Simulation summary

Q: What does rev-vdW-DF2 give for the (110) surface of LuN in Fm-3m (10.1 Å film) (remark: doubtful: it includes the strain energy of another functional's geometry)?
A: The surface energy per unit area is 2.80 J/m^2.

Q: What does MACE-MPA-0 (machine-learned potential) give for As at the Te position (site 8 of 8) in SnMo2WTe8 in Pm (1 out of 16) (remark: doubtful: it includes the strain energy of another functional's geometry)?
A: The substitution energy is 0.62 eV.

Task: estimate the DFT-PBEsol result for P at the C position (site 5 of 6) in TaSiC2 in P3m1 (1 out of 18).
Answer: lattice parameter along the a axis 3.213 Å, lattice constant c 16.65 Å, ⟨d_NN⟩ (dopant site, 4-fold coordination) 2.370 Å and ΔV_atom/V_atom 2.086 %

Q: What does DFT-PBEsol give for Cd substituting for Al (site 3 of 3) in GaAl3As4 in R3m (1 in 12) (remark: doubtful)?
A: The cell spin magnetic moment is 0.483 μB and the max. atomic spin moment m_s is 0.108 μB.